Crystal & Symmetry & System & Method & Remark & Result \\
\hline
K3ZnF6 & I4/m & Ba substituting for K (8-fold site), 1 in 9 & MS-PBEl & - & density of states within about 0.4 eV of the Fermi level 0.524 states/eV per atom \\
trigonal cadmium zinc sulfide (Cd$_5$Zn$_3$S$_8$) & No. 156 & V$_{Zn}$ (q = 0) (site 3 of 3), 48-site supercell, all Δμ = 0 relative to the elemental phases & DFT-LDA & doubtful: it includes the strain energy of another functional's geometry & formation energy 4.15 eV \\
W2MoN3 & P-6m2 & (11-20) surface, 4.3 Å film & r2SCAN+rVV10 & doubtful: it includes the strain energy of another functional's geometry & surface energy 2.49 J/m2 \\
Cd3HgS2Se2 & R3m & - & Stillinger-Weber (force field) & - & lowest optical phonon at the zone centre (negative if imaginary) 46.41 cm⁻¹ \\
hexagonal niobium molybdenum selenide (NbMo$_3$Se$_8$) & No. 187 & V$_{Mo}$ (q = 0) (site 1 of 2), 36-atom host supercell & rev-vdW-DF2 & - & density of states within about 0.4 eV of the Fermi level 0.491 states/eV per atom \\
In4PAsSb2 & Amm2 & Te substituting for As, 1 in 4 & GGA-PBEsol & doubtful & substitution energy 0.12 eV \\
hexagonal Bi$_2$Si$_3$O$_9$ & No. 176 & - & r2SCAN+D4 & - & formation energy -2.49 eV/atom \\
triclinic W$_2$S$_3$Se & No. 1 & Te$_{S}$ (site 2 of 3), 1-in-18 replacement & HSE06+D3(BJ) & - & substitution energy 1.53 eV \\
Na5BrI4 & I4/mmm & Se substituting for I (site 2 of 2), 1 in 12 & r2SCAN+D4 & - & calculated widest gap near the Fermi level 3.313 eV; calculated gap between filled and empty levels 0.646 eV \\
orthorhombic ytterbium nickel arsenide (YbNi$_2$As$_2$) & No. 69 & - & GAM & - & density of states within about 0.4 eV of the Fermi level 0.533 states/eV per atom \\
rhombohedral MgNa$_2$C$_2$O$_6$ & No. 148 & B$_{C}$, 1-in-8 replacement & optB88-vdW & - & net spin moment of the cell 1 μB; largest spin moment on one atom 0.283 μB \\
orthorhombic intermetallic Mg$_2$Ir$_2$Al & No. 71 & V$_{Ir}$ (q = 0), 30-site supercell, all Δμ = 0 relative to the elemental phases & SevenNet-0 (machine-learned potential) & - & formation energy 1.14 eV \\
hexagonal intermetallic PdAg(11-20) & No. 187 & 7.0 Å thick & optB88-vdW & - & density of states within about 0.2 eV of the Fermi level 0.587 states/eV per atom \\
monoclinic ReTcLa$_2$Na$_4$N$_8$ & No. 5 & - & HSE & - & calculated band gap 2.46 eV \\
B1 HfC & - & Ir$_{Hf}$, 1-in-16 replacement & r²SCAN & - & density of states within about 0.4 eV of the Fermi level 0.232 states/eV per atom \\
orthorhombic titanium platinum germanide (TiPtGe$_2$) & No. 26 & - & r2SCAN+rVV10 & - & density of states within about 0.2 eV of the Fermi level 0.500 states/eV per atom \\
monoclinic zirconium cobalt silicide (Zr$_3$CoSi$_3$) & No. 12 & Ta$_{Zr}$ (7-fold site), 1-in-18 replacement & r2SCAN+SOC & - & substitution energy 1.15 eV \\
orthorhombic vanadium sulfide (VS) & No. 62 & (010) slab, 4.7 Å thick & MACE-MPA-0 (machine-learned potential) & - & surface energy 1.05 J/m2 \\
InTi$_2$N MAX phase & - & - & GGA-PBEsol & - & density of states within about 0.4 eV of the Fermi level 0.521 states/eV per atom \\
SnSiO3 & R-3 & neutral O interstitial, 30-atom cell & HSE & - & calculated widest gap near the Fermi level 3.427 eV; calculated gap between filled and empty levels 3.427 eV \\
chalcopyrite AlCuS$_2$ & No. 122 & Te$_{S}$, 1-in-16 replacement & SevenNet-0 (machine-learned potential) & - & substitution energy 1.47 eV \\
monoclinic Y$_5$LaAs$_5$P & No. 8 & - & r²SCAN & - & mean distance from As to its 6 nearest neighbours 2.940 Å; mean distance from P to its 6 nearest neighbours 2.901 Å \\
Co2Pt3Ni4 & C2/m & - & GGA-PBEsol & - & longitudinal speed of sound in a polycrystal 5.216 km/s; transverse speed of sound in a polycrystal 2.741 km/s; elastic Debye temperature 397.5 K \\
trigonal tin telluride (SnTe$_2$) & No. 164 & (10-10) slab, 11.1 Å thick & optPBE-vdW & - & surface energy 0.38 J/m2 \\
trigonal platinum nickel germanide (Pt$_3$Ni$_4$Ge$_4$) & No. 156 & Fe$_{Pt}$ (14-fold site), 1-in-9 replacement & PET-OMat-S (machine-learned potential) & - & substitution energy 0.67 eV \\
ScAu3 & Pmmn & (001) surface, 10.0 Å film & DFT-LDA & - & density of states within about 0.2 eV of the Fermi level 0.471 states/eV per atom \\
tetragonal intermetallic Mo$_2$NiAl$_5$ & No. 123 & - & HSE & - & density of states within about 0.4 eV of the Fermi level 0.370 states/eV per atom \\
Cs2InCl5 & I4mm & - & GGA-PBEsol & - & bulk modulus 11 GPa \\
tetragonal intermetallic BaLa$_3$Ag$_4$ & No. 123 & - & r²SCAN & - & density of states within about 0.4 eV of the Fermi level 0.889 states/eV per atom \\
Zr5Co2Ga & I4/mcm & Zn substituting for Ga, 1 in 4 & vdW-DF-C09 & - & density of states within about 0.4 eV of the Fermi level 1.186 states/eV per atom \\
tetragonal intermetallic ScRh$_2$Sn & No. 123 & - & r²SCAN & - & volume 16.5 Å³/atom \\
UCs₂I₆ & Fm3̄m & - & PET-OMat-S (machine-learned potential) & - & volume 50.9 Å³/atom \\